crystal, symmetry, system, method, remark, ballistic conductance G_b [G₀], ballistic conductance normalised to cross-sectional area [×10¹⁵ S/m²], Sharvin conductance per unit area relative to the bulk value, conductivity normalised by its bulk value at the same constant τ
Al3 Pd2, P-3m1, "suspended 0.76 nm diameter [2-1-10]-oriented nanowire, periodic Al7Pd5 cell of 12 atoms, current parallel to the wire, at 300 K", PBEsol + non-self-consistent spin-orbit coupling on rescaled r2SCAN geometries, not checked against measurements; partly reconstructed from the ideal cut, 3.39, 0.583, 1.05, 0.622